Compound  Symmetry  Case  Functional  Remark  Calculated energy gap [eV]  lab value
Cd0.639Pb0.361Se  P63mc  random alloy  HSE06  The cell didn't keep the structure that is given, since its atoms moved up to 1.8 Å from their sites, so its values are those of a distorted form  1.87  -
Sr$_{2}$V$_{0.75}$Sn$_{0.25}$O$_{4}$  No. 139  random mixed crystal  HSE06  -  2.59  -
strontium titanate  No. 11  -  r2SCAN  -  4.49  SrTiO3 (perovskite): band gap = 3.2 eV (indirect, approximate)
LaCu$_{0.25}$Al$_{0.75}$O$_{3}$  No. 167  random mixed crystal  HSE06  -  2.47  -